With rev-vdW-DF2, we obtain for RuO4 in C2/c (+1.5% biaxial strain in the (100) plane) a mean electron effective mass of 2.51 m_e.

With DFT-PBE, we obtain for α-magnesium chloride in R-3m, no. 166 a mean electron effective mass of 0.38 m_e.